Calculated properties

formula  symmetry  theory  average interband contribution to Im(ε) in the 800–2500 nm range
orthorhombic TaNiRuRh  Pmmm  r²SCAN  37
tetragonal ScZr₂TaO  P4/mmm  r²SCAN  35
orthorhombic Pd₂Au₂Sn  Imma  r²SCAN  29
orthorhombic BaLaCuSi₃  Fmmm  r²SCAN  16
monoclinic Sc₅SnTe₅  C2/m  r²SCAN+rVV10  7.8
tetragonal SrRh₂SiAs  I4mm  r²SCAN  23
trigonal ScZr₂Ru₃  P-3m1  r²SCAN  17
tetragonal Sc₂RuPt₃Si₄  P-4m2  r²SCAN  28
La3AsNS  P21/m  r²SCAN+rVV10  5.9
tetragonal La₃Mo₂N₆  I4/mmm  r²SCAN  14
orthorhombic CaLaCuGe₃  Fmmm  r²SCAN  17
trigonal Y₃AgIn₂  P-3m1  r²SCAN  25
La2RuPd  P4/mmm  r²SCAN  47
Hf6ZnSb2  P-62m  r²SCAN  27
orthorhombic Pd₂Pt₃Zn₃  Immm  r²SCAN  47
hexagonal SrPt  P6₃/mmc  r²SCAN  9.5